## CdGa₂Se₄ (cadmium gallium selenide) [Aem2, no. 39]
PBEsol results
configurational energy (I-4 ordering taken as zero): 17.32 meV/atom

## SrCaZrTiO6 [P-42c]
r²SCANh results
remark: doubtful: it includes the strain energy of another functional's geometry
configurational energy (I-4 ordering taken as zero): 15.50 meV/atom